Simulation summary

Crystal  Space group  Method  Result
rhombohedral Cd₅Hg₃Se₆Te₂  No. 160  r2SCAN  cell parameter a 4.428 angstrom; unit-cell edge length c 86.58 angstrom; crystallographic density Dx 6.414 g/cm^3; average nearest-neighbor distance 2.690 angstrom; shortest bond length from Te to its first coordination sphere 2.786 angstrom; distance from Te to its farthest first-shell neighbor 2.838 angstrom
tetragonal Cu₃FePdNi₃  No. 99  EAM (force field)  polycrystalline shear modulus in the Voigt-Reuss-Hill approximation 56.36 GPa; VRH Young's modulus 148.6 GPa; stiffness matrix element C11 230.5 GPa; stiffness matrix element C12 57.64 GPa; stiffness matrix element C13 117.9 GPa; stiffness matrix element C33 178.8 GPa